First-principles data

crystal; space group; method; result
Ta4Si; C2, No. 5; r2SCAN meta-GGA; calculated band gap 0.00 eV
Sr2Y2Se5; P21/m, No. 11; r2SCAN meta-GGA; "theoretical density 4.81 g cm⁻³; energy above the convex hull of competing phases 26 meV atom⁻¹; crystal binding energy relative to isolated atoms 4.99 eV atom⁻¹"